PET-OMat-S (machine-learned potential) gives CdLi2P2Zn in R3m (-1.5% uniaxial strain along [1-100]) an E_strained − E_unstrained of 1.282 meV atom⁻¹ and a uniaxial stress (+ tensile, − compressive) of -1.593 GPa. SevenNet-l3i5 (machine-learned potential) predicts that Hf2O8SnTi in Immm (+1.5% uniaxial strain along [010]) has an E_strained − E_unstrained of 2.601 meV atom⁻¹ and a uniaxial stress (+ tensile, − compressive) of 4.545 GPa. r2SCAN+D4 gives CdS4Zn3 in P3m1 (+1.5% biaxial strain in the (10-10) plane) an E_strained − E_unstrained of 3.699 meV atom⁻¹ and an average in-plane stress (tensile positive) of 1.887 GPa. SCAN gives GeSi in P63mc (-4.5% biaxial strain in the (11-20) plane, other dimensions held) an E_strained − E_unstrained of 64.92 meV atom⁻¹ and an average in-plane stress (tensile positive) of -11.88 GPa. non-SCC DFTB (tight binding) gives orthorhombic tridymite (O2Si) in C2221 (-0.75% biaxial strain in the (001) plane) an E_strained − E_unstrained of 0.355 meV atom⁻¹ and an average in-plane stress (tensile positive) of -0.549 GPa. PBEsol gives As2OSr4 in I4/mmm (+1.5% uniaxial strain along [110]) an E_strained − E_unstrained of 1.463 meV atom⁻¹ and a uniaxial stress (+ tensile, − compressive) of 1.183 GPa. r2SCAN gives AlBN2 in P-4m2 (+2% biaxial strain in the (100) plane) an E_strained − E_unstrained of 13.18 meV atom⁻¹ and an average in-plane stress (tensile positive) of 12.87 GPa. PET-OMat-S (machine-learned potential) gives TiAl2 in Cmmm (+2.25% uniaxial strain along [001]) an E_strained − E_unstrained of 3.576 meV atom⁻¹ and a uniaxial stress (+ tensile, − compressive) of 3.202 GPa. PBEsol gives As2Ni in C2/c (+3% uniaxial strain along [001]) an E_strained − E_unstrained of 12.20 meV atom⁻¹ and a uniaxial stress (+ tensile, − compressive) of 7.531 GPa. PBEsol gives an atomically thin sheet of Mo3S8W (+1.5% uniaxial strain along a shortest lattice vector) an E_strained − E_unstrained of 2.436 meV atom⁻¹ and a uniaxial stress as force per unit width (positive for tension) of 1.927 N/m. PBEsol predicts that AlGaIn2N4 in Pm (-2% uniaxial strain along [001]) has an E_strained − E_unstrained of 3.349 meV atom⁻¹ and a uniaxial stress (+ tensile, − compressive) of -3.947 GPa. PBEsol predicts that AsCaCdI in Pmm2 (+1% uniaxial strain along [001]) has an E_strained − E_unstrained of 0.096 meV atom⁻¹ and a uniaxial stress (+ tensile, − compressive) of 0.107 GPa.